Calculated properties

silicon at the coincidence-lattice interface of copper (111) with the nitrogen-terminated (0001) face of WC-type TaN, most stable site, one solute atom per 0.66 nm², matched at 4:3 surface cells, rotated by 30°, TaN strained by -0.6% and -0.6% / DFT-r2SCAN (remark: an idealized interface, with no sites tried inside the TaN) / smallest Si-N spacing around the Si solute: 1.75 Å / Bader charge of solute Si: 0.92 e / Voronoi polyhedral volume of the Si solute atom: 10.1 Å3